Simulation summary

At the RPBE level, Ni_Fe at the 1/2⟨111⟩ edge dislocation in Fe (space group Im-3m) (b = 1/2⟨111⟩, ξ ∥ ⟨112⟩, (110) glide plane, defect repeated periodically every 7.0 Å along the line) shows a nearest-neighbor distance of Ni at the dislocation core of 2.30 Å, a Löwdin atomic charge of Ni at the dislocation core of 0.25 e, a separation between the most favourable binding site and the centre of the dislocation core of 0.7 Å and an excess Voronoi volume of its most stable site in the clean dislocation core of -2.3 %.
At the r²SCAN level, an additional nickel atom in the amorphous GeSe matrix (charge state q = +1, lowest-energy site per supercell, averaged over supercells) (remark: this method missed its lab check; a learned potential made the glass; charge or spin leaves the guest in some cells) shows a distance from Ni to its nearest neighbor of 2.30 Å.